Simulation summary

Within BLYP, orthorhombic MgPt<sub>5</sub> (Cmmm, no. 65) (+1.5% uniaxial strain along [100]) is found to have a theoretical bandgap of 0.00 eV.
Within GGA-PBEsol, hexagonal SrPt<sub>2</sub>Al<sub>9</sub> (P6/mmm, no. 191) is found to have a theoretical bandgap of 0.00 eV.
HgZnS2 (Pmc21) was studied in PET-OMat-S (machine-learned potential), where its mean atomic volume equals 23.4 Å3/atom.
Within PET-OMat-S+D3(BJ) (machine-learned potential), rhombohedral MgTe (R-3m, no. 166) (+2% uniaxial strain along [11-20], other dimensions held) (remark: without LO-TO splitting) is found to have a highest phonon wavenumber at q = 0 (without LO–TO splitting) of 253 cm-1.
Within HSE, orthorhombic Hf<sub>3</sub>CN<sub>2</sub> (Immm, no. 71) is found to have a DOS near E<sub>F</sub> (about ±0.2 eV) of 0.208 states/eV per atom.
triclinic ordered SnSi<sub>0.75</sub>Ge<sub>0.25</sub>Se<sub>3</sub> (P1, no. 1) was studied in r²SCAN+rVV10, where its mean atomic volume equals 27.3 Å3/atom.
monoclinic ordered AlSiTe<sub>0.5</sub>S<sub>0.5</sub> (P2/m, no. 10) was studied in DFT-LDA, where its electron effective mass m* equals 0.35 m_e.
CsRb3S2 (P-4m2) was studied in GGA-PBEsol, where its static k value equals 6.6.
Tl2Ga2AlSb5 (R3m) was studied in PET-OMAD-S (machine-learned potential) (remark: without LO-TO splitting), where its highest phonon wavenumber at q = 0 (without LO–TO splitting) equals 302 cm-1.
Within AM05, orthorhombic ordered Cd<sub>0.25</sub>Hg<sub>0.75</sub>S<sub>0.25</sub>Te<sub>0.75</sub> (Amm2, no. 38) is found to have an E<sub>form</sub> of -0.23 eV atom⁻¹.
Within r²SCAN, orthorhombic BeSnPAs (I2<sub>1</sub>2<sub>1</sub>2<sub>1</sub>, no. 24) is found to have a S-wave velocity of the polycrystalline material of 3.311 km s⁻¹ and a Debye temperature Θ<sub>D</sub> from the average sound velocity of 395.1 K.
monoclinic Au<sub>2</sub>CaGeSe<sub>2</sub>Te<sub>2</sub> (C2, no. 5) was studied in GGA-PBEsol (remark: doubtful: the cells may differ in a second way, such as a distortion that only some of them made, so their differences needn't come from the stated change), where its mean atomic volume equals 27.8 Å3/atom.
Within PET-OMat-S (machine-learned potential), Cd3Hg2Se5 (I-4m2) is found to have a wavenumber of the lowest-lying optical phonon at the Brillouin zone centre (negative if imaginary) of 21.11 cm-1.
Within r²SCAN, ZrTa2W3 (P4/mmm) is found to have a DOS near E<sub>F</sub> (about ±0.2 eV) of 0.964 states/eV per atom, a Drude plasma energy ħω_p averaged over directions of 6.785 eV, a basal-plane Drude plasma energy ħω_p of 7.582 eV, a c-axis unscreened plasma energy of 4.810 eV, a direction-averaged ρλ of 6.369 10⁻¹⁶ Ω m² and a basal-plane ρλ of 5.112 10⁻¹⁶ Ω m².
ScRhPt2 (P4/mmm, no. 123) (+1% [100] uniaxial strain) was studied in DFT-LDA, where its DOS near E<sub>F</sub> (about ±0.2 eV) equals 0.862 states/eV per atom and its mean Fermi velocity ⟨v<sub>F</sub>⟩ equals 4.141 10⁵ m/s.
orthorhombic Hf<sub>3</sub>PbC (Cmcm, no. 63) was studied in HSE, where its theoretical bandgap equals 0.00 eV.